Simulation summary

Task: estimate the LDA result for As3 Be2 Sb1 Si1 Sn1 (P1, #1).
Answer: computed energy gap 0.3 eV

Q: What does HISS give for the (110) facet of uranium titanium oxide UTi<sub>2</sub>O<sub>6</sub> (C2/m, #12) (3.4 Å thick film)?
A: The computed energy gap is 3.3 eV.

Task: estimate the r2SCAN-L result for the vanadium tungsten oxide VWO<sub>4</sub> (I4<sub>1</sub>md, #109).
Answer: computed energy gap 0.0 eV

Q: What does r²SCAN give for the barium hafnium zirconium oxide Ba<sub>2</sub>HfZr<sub>2</sub>O<sub>8</sub> (C2/m, #12)?
A: The computed energy gap is 4.5 eV.

Q: What does r²SCAN give for the cesium iodide CsI<sub>4</sub> (P2<sub>1</sub>/c, #14)?
A: The computed energy gap is 2.0 eV.

Q: What does HSE give for the beryllium mercury sulfide BeHg<sub>3</sub>S<sub>4</sub> (I-42m, #121)?
A: The computed energy gap is 1.4 eV.

Q: What does r²SCAN give for B2 MgTb?
A: The computed energy gap is 0.0 eV.

Q: What does r2SCAN+D3(BJ) give for the As1 Ga1 In1 N1(11-20) surface (R3m, #160) (3.7 Å thick film)?
A: The computed energy gap is 1.8 eV.

Task: estimate the HSE result for the (11-20) surface of CsSnSbBr6 (P312) (11.2 Å film).
Answer: computed energy gap 3.1 eV

Task: estimate the HSE result for Ti<sub>2</sub>NbPd intermetallic (P4/mmm, #123).
Answer: computed energy gap 0.0 eV

Q: What does vdW-DF-cx give for the (101) facet of calcium yttrium arsenide CaY<sub>2</sub>As<sub>2</sub> (P4/mbm, #127) (10.5 Å thick film)?
A: The computed energy gap is 0.0 eV.

Task: estimate the HSEsol result for the lanthanum thallium iodide LaTlI (P-3m1, #164).
Answer: computed energy gap 0.5 eV

Q: What does r²SCAN give for CaIn<sub>2</sub> intermetallic (P6<sub>3</sub>/mmc, #194)?
A: The computed energy gap is 0.0 eV.

Q: What does SCAN give for Rb2CdO2 (Pbcn)?
A: The computed energy gap is 1.7 eV.

Measurements on bulk AuSn (B8_1, P63/mmc) find a band gap of 0 eV (a metal, no gap).
Task: estimate the HISS result for the (100) surface of AuSn (Pnma) (13.0 Å film).
Answer: computed energy gap 0.0 eV

Q: What does r²SCAN give for Pd2Pt2Ni4SiGe3 (Pm)?
A: The computed energy gap is 0.0 eV.